Computed values

With rev-vdW-DF2, we obtain for N2O adsorbed on Ru(0001) precovered with 1.3 hfac per nm² (1.59 nm² cell, hfac: hexafluoroacetylacetonate) a d_min(N–Ru), adsorbate N to surface Ru of 1.99 Å, a d_min(O–Ru), adsorbate O to surface Ru of 2.09 Å, a d(N–N) in the adsorbate of 1.38 Å and a nitrogen–oxygen bond length in the adsorbate of 1.37 Å.